We ran r2SCAN+rVV10 on the (100) surface of ZnBr2 (Ibam) and found that its surface formation energy is 0.11 J/m2. When Mg3 Pb2 (R-3c, no. 167) is calculated with r2SCAN, the formation energy is -0.07 eV per atom. We ran r2SCAN on the (1 0 2) facet of Al1 Os2 Ti1 (P4/mmm, no. 123) and found that its surface formation energy is 2.87 J/m2. We ran r2SCAN+rVV10 on zinc-blende InP and found that its shear modulus of elasticity is 34 GPa and its Young's modulus (Y) is 88 GPa. When it is measured, the shear modulus is 33 GPa and the Young's modulus is 93.8 GPa (zincblende, isotropic polycrystal average). We ran r2SCAN+rVV10 on Cs2 I5 Na1 Te1 Zr1 (I4, no. 79) and found that its shear modulus of elasticity is 7 GPa and its Young's modulus (Y) is 18 GPa. We ran r2SCAN on Co4GeB (Pnma) and found that its mean atomic volume is 10.3 Å^3/atom. We ran HSE06 on Mg1 P2 Zn2 (P-3m1, no. 164) and found that its calculated smallest direct band-gap energy E_g,dir is 2.18 eV. When the (1 0 0) facet of Li1 Ni1 Sc1 Si1 (F-43m, no. 216) (nonmagnetic calculation) is calculated with r2SCAN (remark: may be polar), the surface formation energy is 1.66 J/m2. We ran strained cells' levels (r2SCAN, without spin-orbit coupling) on Au1 P3 Si2 (Cc, no. 9) (temperature: 600, bands: hse06, carriers: electrons, doping: 19) and found that its conduction-band deformation potential is 2.4 eV. We ran r2SCANh on BaCd(O2)2 (I41/a) and found that its calculated bandgap energy is 2.70 eV. When B1 Cu1 S2 (Pmc2_1, no. 26) is calculated with r2SCAN, the net magnetic moment μ is 0.00 μ_B/atom. When ε-NbN is calculated with r2SCAN, the RMS Fermi velocity v_F,rms is 4.02 10⁵ m/s, the intraband plasma frequency for a-axis polarisation is 4.22 eV, the ω_p,b is 4.22 eV, the ω_p,c is 4.18 eV and the plasma energy ratio max(ħω_p)/min(ħω_p) is 1.01. When Ag8 Br1 Cl1 (P4/nmm, no. 129) is calculated with r2SCAN, the difference in %R between polarizations (λ = 633 nm) is 13 points. When S1 Se8 (C2, no. 5) is calculated with AMSET without the carriers' screening of phonons (r2SCAN's bands fitted to HSE06's, with spin-orbit coupling), the relative contribution of polar optical phonons to electron scattering in the pure crystal at 600 K is 50 %, the n-type power factor anisotropy at 600 K (AMSET, best-axis peak over worst-axis value at the same doping) is 5.2, the (S²σ)_max along the best-performing axis (n-type, T = 600 K, AMSET) is 10.9 μW/(cm K²), the σ (AMSET, n_e = 10¹⁹ cm⁻³, T = 600 K) is 82 S/cm and the μ_n from AMSET at 600 K and 10¹⁹ electrons/cm³ is 51 cm²/Vs. When Ge2 La1 Ni5 (Immm, no. 71) is calculated with r2SCAN, the ρ is 8.25 g/cc, the energy relative to competing phases is 70 meV atom⁻¹, the E_coh is 4.75 eV per atom and the density of states at the Fermi level is 0.62 per eV per atom. We ran r2SCAN on O16 Pd1 Po7 (P-1, no. 2) and found that its ρ is 8.63 g/cc, its energy relative to competing phases is 43 meV atom⁻¹ and its E_coh is 3.66 eV per atom.